crystal; space group; method; remark; highest optical phonon frequency at Γ [cm^-1]
AuCoSn2; R3, No. 146; PET-OMat-S (machine-learned potential); without LO-TO splitting; 226